Simulation summary

KNdSiS$_4$ (P2$_1$) by r2SCAN+rVV10 and r2SCAN => single-crystal elastic constant C11 67.9 GPa, single-crystal elastic constant C12 15.6 GPa, single-crystal elastic constant C13 15.6 GPa, single-crystal elastic constant C22 60.8 GPa, single-crystal elastic constant C23 10.4 GPa, single-crystal elastic constant C33 43.1 GPa
Na2Pd(SeO4)2 (P-1), holes by HSE06 with spin–orbit coupling (remark: The holes are so heavy that they may hop rather than move in bands, which the calculation assumes) => thermopower S with 1e+18 carriers/cm³ at 900 K 819 μV K⁻¹, thermopower S with 1e+19 carriers/cm³ at 900 K 620 μV K⁻¹, thermopower S with 1e+20 carriers/cm³ at 900 K 422 μV K⁻¹, thermopower S with 1e+21 carriers/cm³ at 900 K 219 μV K⁻¹